Calculated properties

* amorphous Ga-Zn oxide (Ga:Zn = 1:2), Zn atom (bonded to 4 O; 3.81 Å from the defect) at an O vacancy holding two H (charge 0; as two H on metals; the missing O was bonded to 2 Ga and 1 Zn; nearest metals Zn at 1.7 Å, Ga at 2.3 Å, Ga at 2.3 Å, Zn at 3.4 Å and Ga at 3.4 Å): HSE06 on r2SCAN geometries (remark: such values missed their lab check; a learned potential made the glass) quadrupole coupling C_Q of ⁶⁷Zn 19.6 MHz
* amorphous In-Zn oxide (In:Zn = 1:5), Zn atom (bonded to 3 O; 3.02 Å from the defect) at an O vacancy with one H 3.5 Å away (charge -1; as H on metal; the missing O was bonded to 1 In and 3 Zn; the metals nearest to the vacant site are In at 1.6 Å, Zn at 1.9 Å, Zn at 2.6 Å, Zn at 2.6 Å and Zn at 3.0 Å): LAK on r2SCAN geometries (remark: such values missed their lab check; a learned potential made the glass; metals trap two of the electrons, and in HSE06 such forms are almost never as stable as charge +1; includes a lasting rearrangement of the glass) quadrupole coupling C_Q of ⁶⁷Zn 53.5 MHz
* amorphous In-Zn oxide (In:Zn = 1:3), Zn atom (bonded to 4 O at 1.95 to 2.02 Å), defect-free, quenched sample 6: HSE06 on r2SCAN geometries (remark: such values missed their lab check; a learned potential made the glass) quadrupole coupling C_Q of ⁶⁷Zn 15.3 MHz
* amorphous gallium zinc oxide with an atomic Ga:Zn ratio of 1:5, Zn atom (bonded to 5 O; 2.82 Å from the defect) at interstitial H (charge -1; as a hydroxyl; nearest metals Zn at 2.3 Å, Zn at 2.3 Å, Zn at 2.4 Å, Zn at 2.4 Å and Zn at 2.5 Å): HSE06 on r2SCAN geometries (remark: such values missed their lab check; a learned potential made the glass; it may ionize in a larger cell; metals trap two of the electrons, and in HSE06 such forms are almost never as stable as charge +1; includes a lasting rearrangement of the glass) quadrupole coupling C_Q of ⁶⁷Zn -13.2 MHz
* amorphous Ga-Zn oxide (Ga:Zn = 2:1), Zn atom (bonded to 4 O; 3.32 Å from the defect) at an O vacancy with one H 3.4 Å away (charge +1; as H on metal; the missing O was bonded to 2 Ga and 1 Zn; the metals nearest to the vacant site are Ga at 1.7 Å, Ga at 2.0 Å, Zn at 2.1 Å, Ga at 3.3 Å and Zn at 3.4 Å): HSE06 on r2SCAN geometries (remark: such values missed their lab check; a learned potential made the glass) quadrupole coupling C_Q of ⁶⁷Zn -17.4 MHz
* amorphous In-Ga-Zn oxide (In:Ga:Zn = 2:1:3), Zn atom (bonded to 4 O; 3.04 Å from the defect) at an O vacancy holding one H (charge +1; as H on metal; the missing O was bonded to 2 In and 1 Ga; nearest metals In at 2.1 Å, In at 2.3 Å, Ga at 2.7 Å, Zn at 3.0 Å and Ga at 3.2 Å): r2SCAN meta-GGA (remark: such values missed their lab check; a learned potential made the glass; includes a lasting rearrangement of the glass) quadrupole coupling C_Q of ⁶⁷Zn 24.0 MHz, field-gradient asymmetry η 0.89
* a-InGaZnO (In:Ga:Zn = 1:3:6), Zn atom (bonded to 4 O; 2.39 Å from the defect) at interstitial H (charge +1; as a hydroxyl; nearest metals Zn at 2.4 Å, Zn at 2.4 Å, Zn at 2.6 Å, Ga at 2.8 Å and Zn at 2.8 Å): r2SCAN meta-GGA (remark: such values missed their lab check; a learned potential made the glass; includes a lasting rearrangement of the glass) quadrupole coupling C_Q of ⁶⁷Zn -28.1 MHz, field-gradient asymmetry η 0.50
* amorphous indium zinc oxide with an atomic In:Zn ratio of 1:2, Zn atom (bonded to 4 O; 2.85 Å from the defect) at an O vacancy holding one H (charge +1; as H on metal; the missing O was bonded to 1 In and 3 Zn; nearest metals Zn at 1.7 Å, In at 1.9 Å, Zn at 2.2 Å, Zn at 2.7 Å and In at 3.3 Å): LAK on r2SCAN geometries (remark: such values missed their lab check; a learned potential made the glass) quadrupole coupling C_Q of ⁶⁷Zn -11.6 MHz